Calculated properties

magnesium monoxide, Ti atom occupying a Mg lattice site complexed with a vacant O site, charge +1, spin 1/2, about C2v symmetry, nucleus: Mg with 5 O at 2.06 to 2.10 Å, 4.23 Å from the atom with the most spin; DD-PBE0 on HSE06 geometries; ²⁵Mg nuclear quadrupole coupling constant: 3.43 MHz; net spin within the atom's Voronoi cell: -0.017 electrons